Crystal; Case; Method; Remark; Result
a free-standing (111) film of 5 cation layers cut from polar orthorhombic (Pca21) HfO2; polar axis c, in-plane lattice relaxed, with areas as cut, with 1 × (OH⁻ added on the positive face and H⁺ added on the negative face) per 45 Å² cell; r2SCAN on r2SCAN+rVV10 geometries; not checked against measurements; "surface energy per unit area (mean of both faces, relative to the crystal and free H2O at 0 K) 1.01 J m⁻²; formation energy relative to monoclinic P21/c bulk and gas-phase H2O at 0 K 344.8 meV per cation; E(parent bulk) − E(monoclinic P21/c bulk) 61.7 meV per cation; ΔE per surface charge pair added by H2O uptake, vs. the bare slab (negative if favorable) -2.640 eV"
vacuum-separated ZrO2 (011) slab containing 8 cation layers and constructed from the monoclinic structure (space group P21/c); 1 added O (peroxo) per side per 38 Å² cell; r2SCAN+rVV10; not checked against measurements; "surface energy per unit area (mean of both faces, relative to the crystal and free O2 at 0 K) 1.81 J m⁻²; formation energy relative to monoclinic P21/c bulk and gas-phase O2 at 0 K 534.5 meV per cation; energy of the peroxide-bearing film minus that of the bare film and the O2 consumed, per added O 0.011 eV; magnitude of the vacuum potential step across the slab 0.01 eV; change in ionization potential relative to the bare film (from the bulk VBM, averaged over both surfaces) 0.96 eV"